According to ωB97M-V//PBE0-D3(BJ), the gas-phase reaction Hf(OMe)3(OiPr) → Hf(OH)(OMe)3 + propene (remark: not checked against measurements) has a Gibbs energy of reaction at 298 K and 1 bar of 10 kJ/mol.